Calculations on PuFe2Si2 (I4/mmm) with DFT-LDA (remark: not the ground state) yield a density of electronic states g(E) within roughly 0.4 eV on either side of the Fermi level of 2.082 states/eV per atom and a maximum spin magnetic moment on a single atom of 4.444 μB. Calculations on VCo3 (No. 194) (-1% biaxial strain parallel to (10-10)) with GGA-PBEsol yield a density of electronic states g(E) within roughly 0.4 eV on either side of the Fermi level of 0.990 states/eV per atom, an E(ε) − E(0) of 3.830 meV/atom and a mean in-plane stress σ_∥ (positive = tensile) of -6.015 GPa. Calculations on α-zirconium monosilicide with GGA-PBEsol yield a density of electronic states g(E) within roughly 0.4 eV on either side of the Fermi level of 0.306 states/eV per atom. With DFT-LDA, we obtain for BaMnNiAs2 (No. 119) (uud state) a density of electronic states g(E) within roughly 0.4 eV on either side of the Fermi level of 0.710 states/eV per atom, a maximum spin magnetic moment on a single atom of 0.000 μB and an E − E(FM start) of 0.000 meV per Mn atom. With GGA-PBEsol, we obtain for Ta2NbC3 (No. 139) a density of electronic states g(E) within roughly 0.4 eV on either side of the Fermi level of 0.306 states/eV per atom and an energy per atom referenced to the Cmcm atomic arrangement of -1.325 meV/atom. Calculations on ordered TiS0.5Se1.5 (No. 2) with rev-vdW-DF2 yield a density of electronic states g(E) within roughly 0.4 eV on either side of the Fermi level of 0.293 states/eV per atom. Calculations on ordered Ta0.25Nb0.75P (No. 11) (at a pressure of 3 GPa) with r2SCAN+rVV10 yield a density of electronic states g(E) within roughly 0.4 eV on either side of the Fermi level of 0.573 states/eV per atom. Calculations on Y2ScZn6Al6 (No. 69) (+1.2% strain applied along the [001] axis) with GGA-PBEsol yield a density of electronic states g(E) within roughly 0.4 eV on either side of the Fermi level of 0.290 states/eV per atom, an E(ε) − E(0) of 1.179 meV/atom and a longitudinal stress in uniaxial tension (+) or compression (−) of 1.572 GPa. Calculations on La4FeCuCo2Ge8 (No. 8) (-4.5% (001) biaxial strain, out-of-plane dimension fixed) with r²SCAN yield a density of electronic states g(E) within roughly 0.4 eV on either side of the Fermi level of 0.467 states/eV per atom, an E(ε) − E(0) of 60.25 meV/atom and a mean in-plane stress σ_∥ (positive = tensile) of -12.31 GPa. With GGA-PBEsol, we obtain for Y12AlSn3 (No. 123) (+1.12% [110]/[001] shear strain) a density of electronic states g(E) within roughly 0.4 eV on either side of the Fermi level of 1.195 states/eV per atom, an E(ε) − E(0) of 0.404 meV/atom and a shear stress σ_s of 0.432 GPa. With HSE, we obtain for Cd3Hg3Se5Te (No. 12) a density of electronic states g(E) within roughly 0.4 eV on either side of the Fermi level of 0.223 states/eV per atom. With SOGGA11, we obtain for Lu2Pd5B4 (Fmmm) a density of electronic states g(E) within roughly 0.4 eV on either side of the Fermi level of 0.522 states/eV per atom. With GGA-PBEsol, we obtain for NaCa3Ta2O9 (No. 164) (lattice parameters set to NaBa3Ta2O9 values) a density of electronic states g(E) within roughly 0.4 eV on either side of the Fermi level of 0.551 states/eV per atom. With r2SCAN+D3(BJ), we obtain for ZrTaVMoS8 (No. 25) (remark: doubtful) a density of electronic states g(E) within roughly 0.4 eV on either side of the Fermi level of 0.393 states/eV per atom and a maximum spin magnetic moment on a single atom of 0.991 μB. Calculations on Cr2TiW2N5 (No. 156) (P3m1-ordered, unlike-pair fraction 10%) with BEEF-vdW yield a density of electronic states g(E) within roughly 0.4 eV on either side of the Fermi level of 0.610 states/eV per atom, a spin polarization near the Fermi level of 31.33 % and a maximum spin magnetic moment on a single atom of 1.252 μB. Calculations on La4AgZn2Al (No. 12) (chemically ordered, R-3m) with WC yield a density of electronic states g(E) within roughly 0.4 eV on either side of the Fermi level of 0.896 states/eV per atom. With GGA-PBEsol, we obtain for NaAgBaCoV2O8 (No. 156) a density of electronic states g(E) within roughly 0.4 eV on either side of the Fermi level of 0.270 states/eV per atom, a spin polarization near the Fermi level of -97.03 % and a maximum spin magnetic moment on a single atom of 2.498 μB. Calculations on FePt3Pd12 (No. 123) with GGA-PBEsol yield a density of electronic states g(E) within roughly 0.4 eV on either side of the Fermi level of 1.418 states/eV per atom, a spin polarization near the Fermi level of -8.09 % and a maximum spin magnetic moment on a single atom of 3.265 μB. Calculations on Hf2ZrMo3N6 (P-62m) with TPSS yield a density of electronic states g(E) within roughly 0.4 eV on either side of the Fermi level of 0.304 states/eV per atom. Calculations on CrPd9Au2 (No. 139) (I4/mmm-ordered, unlike-pair fraction 67%) with GGA-PBEsol (remark: doubtful) yield a density of electronic states g(E) within roughly 0.4 eV on either side of the Fermi level of 1.254 states/eV per atom, a maximum spin magnetic moment on a single atom of 2.964 μB and an energy per atom referenced to the P4/mmm atomic arrangement of 11.63 meV/atom. With HSE, we obtain for Fe3CoPtNi7 (No. 47) a density of electronic states g(E) within roughly 0.4 eV on either side of the Fermi level of 0.193 states/eV per atom, a spin polarization near the Fermi level of -1.79 % and a maximum spin magnetic moment on a single atom of 3.527 μB. Calculations on Ir2HgGa (P42/mmc) with r²SCAN yield a density of electronic states g(E) within roughly 0.4 eV on either side of the Fermi level of 0.433 states/eV per atom. Calculations on TaCoNiGa (F-43m) with HSE12s yield a density of electronic states g(E) within roughly 0.4 eV on either side of the Fermi level of 0.652 states/eV per atom. Calculations on NbW3S3Se5 (No. 156) with r2SCAN+D3(BJ) yield a density of electronic states g(E) within roughly 0.4 eV on either side of the Fermi level of 0.216 states/eV per atom. Calculations on Pt6FeIr (No. 164) with r²SCAN yield a density of electronic states g(E) within roughly 0.4 eV on either side of the Fermi level of 1.114 states/eV per atom, a spin polarization near the Fermi level of -16.97 % and a maximum spin magnetic moment on a single atom of 3.521 μB. With HSE, we obtain for InCuSe (R-3m) (remark: doubtful: the average over energy may be far from the value at the Fermi level itself, and can even change the other way) a density of electronic states g(E) within roughly 0.4 eV on either side of the Fermi level of 0.131 states/eV per atom. Calculations on Ag2ZnAlTe4 (No. 39) with OFR2 yield a density of electronic states g(E) within roughly 0.4 eV on either side of the Fermi level of 0.446 states/eV per atom. Calculations on Mg3HfTi2Ag6 (Cmmm) with GGA-PBEsol yield a density of electronic states g(E) within roughly 0.4 eV on either side of the Fermi level of 0.744 states/eV per atom, a spin polarization near the Fermi level of 1.59 % and a maximum spin magnetic moment on a single atom of 0.629 μB. With r²SCAN, we obtain for Li7Mn5O12 (No. 10) (-3% (100) biaxial strain, out-of-plane dimension fixed) a density of electronic states g(E) within roughly 0.4 eV on either side of the Fermi level of 0.189 states/eV per atom, a spin polarization near the Fermi level of -97.98 % and a maximum spin magnetic moment on a single atom of 2.357 μB. Calculations on MnFeNi6 (P4/mmm) (at 2 GPa) with GGA-PBEsol yield a density of electronic states g(E) within roughly 0.4 eV on either side of the Fermi level of 0.924 states/eV per atom, a spin polarization near the Fermi level of -15.01 % and a maximum spin magnetic moment on a single atom of 3.155 μB. Calculations on In5GaS8 (I-4) with r²SCAN yield a density of electronic states g(E) within roughly 0.4 eV on either side of the Fermi level of 0.249 states/eV per atom. Calculations on Ba3MnBi2O9 (No. 164) with GGA-PBEsol yield a density of electronic states g(E) within roughly 0.4 eV on either side of the Fermi level of 0.117 states/eV per atom, a spin polarization near the Fermi level of 21.95 %, a Hill shear modulus of 73.28 GPa, a Hill-averaged Young's modulus of 186.1 GPa, a C11 of 229.4 GPa and a C12 of 86.89 GPa.